Formula & Symmetry & System & Functional & Remark & Result \\
\hline
melilite-type Y₂Be₂GeO₇ & - & - & an optimally tuned hybrid (PBE-based) & - & SR exact-exchange weight from optimal tuning 29.6 %; spread of the WF selected for tuning 1.17 Å² \\
tetragonal Pb₃SnTe₄ & P4/mmm & - & HSE & - & computed bandgap energy 0.65 eV \\
tetragonal LiNi₄O₅ & I4/m & - & r²SCAN & - & formation energy from the elements -1.30 eV atom⁻¹ \\
monoclinic CrAl₃₅As₁₈P₁₈ & Pm & - & r²SCANh & - & density 3.10 g/cm³; energy relative to competing phases 27 meV/atom \\
triclinic ZrTi₂O₆ & P1 & cobalt at an interstitial site & the study of a defect in HSE06 (with r²SCAN's lattice and size correction) & - & HSE06 trap depth of the deepest defect level, relative to the nearest band edge 1.75 eV \\
tetragonal Pr₄UN₅ & I4/m & - & r²SCAN+rVV10 & - & formation energy from the elements -1.64 eV atom⁻¹ \\
tetragonal SrAuSn₃ & I4mm & neutral vacant tin site & r²SCAN & - & change in total cell magnetization due to one vacancy 0.00 μ_B \\
rhombohedral V₃Mo₃Ge₂ & R32 & - & r²SCAN & - & bulk elastic modulus 229 GPa \\
EuZn5 & P6/mmm & (10-10) surface & RPBE & relaxed again to a volume 11% larger than its try's & nitrogen adsorption energy calculated with the RPBE functional -0.20 eV \\
orthorhombic AlTaO₄ (aluminum tantalate) & Cmmm & neutral vacant oxygen site, O-rich growth conditions & r²SCAN & - & formation energy E_f 5.87 eV \\
Sc3IrSi3 & Pnma & (101) surface & r²SCAN & - & workfunction 3.62 eV \\
RbCo2Al9 & P6/mmm & (10-10) surface, no spin & r²SCAN & - & workfunction 3.24 eV \\
monoclinic LiNb₁₈Ga₁₁ & C2 & - & r²SCAN & - & formation energy from the elements -0.36 eV atom⁻¹ \\
trigonal Mn₂Ru₇ & P3̄m1 & - & r²SCAN & - & bulk elastic modulus 235 GPa \\
orthorhombic La₃Rh₆Sb₅ & Pmmn & neutral vacant antimony site, Sb-rich growth conditions & r²SCAN & - & formation energy E_f 2.96 eV \\
orthorhombic HoSeBr & Pmmn & - & G0W0@r²SCAN & 4f levels left out & offset of the lowest direct bandgap above the fundamental bandgap in one-shot GW before excitonic corrections 0.00 eV \\
tetragonal W₈Cr & I4/mmm & - & r²SCAN & - & net magnetization 0.00 Bohr magnetons per atom \\
orthorhombic Y₆Fe₂In & Immm & - & r²SCAN+rVV10 & - & formation energy from the elements -0.13 eV atom⁻¹ \\
monoclinic Ti₄V₃ & P2₁/m & - & GGA-PBEsol & - & density 5.45 g/cm³; energy relative to competing phases 96 meV/atom; D(EF) 1.37 per eV per atom \\
tetragonal Rb₂US₄ & I4/mmm & hydrogen at an interstitial site & r²SCAN+rVV10, against HSE06's band edges & - & min(ET − EV, EC − ET) for the deepest defect level 0.46 eV; donor depth below Ec 0.92 eV; defect formation energy of interstitial hydrogen in the +1 charge state for EF at the top of the valence band -0.18 eV \\
tetragonal CaZn₂Al₂ & I4/mmm & - & r²SCAN+rVV10 & - & bulk elastic modulus 71 GPa \\
Nb7Ni6 & R-3m & - & GGA-PBEsol & - & net magnetization 0.00 Bohr magnetons per atom \\
monoclinic Cu₂CdSiSe₃S & Cm & - & r²SCAN+rVV10 & - & shear modulus μ 27 GPa; Young's modulus (Y) 71 GPa \\
monoclinic KCd₁₁(CN₂)₁₂ & C2/m & (331̄) surface & r²SCAN & - & workfunction 5.26 eV \\
RhSe2 & Pnma & (101) surface & RPBE & on (101), C next to Rh, H to Rh and Se & RPBE energy barrier for dissociative chemisorption of CH₄(g) 1.52 eV; CH₄ dissociation TS energy (RPBE) 1.52 eV \\
orthorhombic BeGeN₂ & Pna2₁ & - & r²SCAN & - & formation energy from the elements -0.76 eV atom⁻¹ \\
α-Sr₂VO₄ & - & (100) surface & r²SCAN & - & r2SCAN-calculated energy of nondissociative adsorption of CH₄ -0.22 eV \\
tetragonal KMgP & P4/nmm & (001) surface & HSE06, as a correction to r²SCAN+rVV10 & - & HSE06 ionization potential 2.20 eV; depth of the HSE06 conduction band minimum below the vacuum level -0.69 eV \\
rhombohedral CaGeF₆ & R3̄ & (011̄2) surface & r²SCAN & - & γ_surf 0.38 J m⁻² \\
tetragonal Ti₃Pd₂ & P4/mmm & (105) surface & r²SCAN & - & workfunction 4.02 eV \\
tetragonal CaSnSe₂ & P4/mmm & (114) surface & r²SCAN & perhaps lowered by a distortion & γ_surf 0.39 J m⁻² \\
orthorhombic NbSeS & Pnnm & - & r²SCAN+rVV10 & - & density 5.38 g/cm³; energy relative to competing phases 8 meV/atom; cohesive energy Ec 5.30 eV atom⁻¹; D(EF) 0.42 per eV per atom \\